Q: What does DFT-HSE06 give for Ga2ZnIr3 [P4/mmm, #123]?
A: The lowest ω_opt(Γ) (< 0 if imaginary) is 74.14 cm⁻¹.

Q: What does optPBE-vdW give for AlRh [P42/mmc, #131]?
A: The density of states N(E) averaged over approximately EF ± 0.2 eV is 0.695 states/eV per atom.

Task: estimate the DFT-r2SCAN result for SnSe2 [I-42d, #122] (on the lattice of GeSe2).
Answer: lowest ω_opt(Γ) (< 0 if imaginary) 56.93 cm⁻¹, ⟨ε∞⟩ 7.373 and mean long-wavelength refractive index 2.715
Experimentally, unstrained SnSe2 (P-3m1) has an electronic permittivity of 10.7 (in the basal plane, infrared reflectivity) and a refractive index of 2.88 (at 589 nm, least principal value).

Task: estimate the DD-RSH-CAM result for WSTe [R3m, #160].
Answer: theoretical band gap 1.03 eV

Q: What does PET-OMat-S (machine-learned potential) give for In3Cu3SeS5 [P31m, #157]?
A: The heat of formation is -0.42 eV atom⁻¹.

Q: What does DFT (LDA) give for TaWS2Te2 [P3m1]?
A: The density of states N(E) averaged over approximately EF ± 0.2 eV is 0.567 states/eV per atom.

Task: estimate the DFT-HSE06 result for Zn3PbSSe3 [P3m1, #156] (remark: without LO-TO splitting).
Answer: highest phonon wavenumber at q = 0 (without LO–TO splitting) 279 cm⁻¹

Task: estimate the DFT-r2SCAN result for BaAg2GaS4 [I-42m].
Answer: density of states N(E) averaged over approximately EF ± 0.2 eV 0.390 states/eV per atom